| Compound | Symmetry | System | Method | Calculated band gap [eV] |
|---|---|---|---|---|
| Li2TiN2(11-20) slab | P-3m1, trigonal | 6.1 Å film | HSE12s | 2.81 |